Computed values

With HISS, we obtain for a (010) thin film of CN (with a thickness of about 11 Å) an E_vac − EF of 4.27 eV.
With HSE06, we obtain for the orthorhombic ZnRhCa(110) surface (Pnma, no. 62) (11.1-Å-thick slab) a density of states N(E) averaged over approximately EF ± 0.2 eV of 0.342 states/eV per atom.
Calculations on a neutral Ca vacancy in CaRu2C2 (I4/mmm) (25-atom cell, from the pure elements) with HSE06 (remark: doubtful: it includes the strain energy of another functional's geometry) yield a defect formation enthalpy ΔHf of 2.77 eV.
Calculations on a v_In^0 center in tetragonal Al2InBN4 (P-42m, no. 111) (supercell of 32 atoms) with PBEsol+D3 yield a total spin moment ms of the cell of 3 Bohr magnetons and a largest atomic spin magnetic moment of 0.548 Bohr magnetons.
With HSE06, we obtain for rhombohedral GeSi5 (R3, no. 146) a computed maximum bandgap in the neighbourhood of the Fermi energy of 0.942 eV and a computed ε(lowest unoccupied) − ε(highest occupied) of 0.942 eV.
With r²SCAN+SOC, we obtain for a Na_Nb center (site 1 of 3) in tetragonal Nb7BaO9 (P4/mmm, no. 123) (substituted fraction x = 1/14) (remark: doubtful: it includes the strain energy of another functional's geometry) a substitution energy E_sub of 0.95 eV.
Calculations on a Br_S center (site 2 of 2) in monoclinic Zn3Cd3S2Se4 (Cm, no. 8) (substituted fraction x = 1/6) with HSE06 yield a computed maximum bandgap in the neighbourhood of the Fermi energy of 1.825 eV and a computed ε(lowest unoccupied) − ε(highest occupied) of 0.000 eV.
With PBEsol+D3, we obtain for the rhombohedral ordered In0.6Al0.4P0.2Sb0.8(11-20) surface (R3m, no. 160) (6.6-Å-thick slab) an E_vac − E_VBM of 4.85 eV.
With HISS, we obtain for the monoclinic CuAgGeSe3(010) surface (Cc, no. 9) (12.1-Å-thick slab) (remark: doubtful: it includes the strain energy of another functional's geometry) a surface energy of 0.33 J/m^2.
With PBEsol, we obtain for tetragonal AgRh2Sc3 (P4/mmm, no. 123) an isotropic shear modulus μ (Hill approximation) of 41.41 GPa, a Young's modulus (Voigt–Reuss–Hill average) of 111.5 GPa, a C11 of 176.1 GPa, a C12 of 104.3 GPa, a C13 of 96.74 GPa and a C33 of 148.8 GPa.
Calculations on monoclinic Au6Pd2Cr (C2/m, no. 12) with PBEsol (remark: not the ground state) yield a wavenumber of the lowest-lying optical phonon at the Brillouin zone centre (negative if imaginary) of 78.85 cm-1.
With HSE06+D3, we obtain for a sheet of BSe (Fmm2) (3 layers) a cleavage energy of 0.22 J/m^2.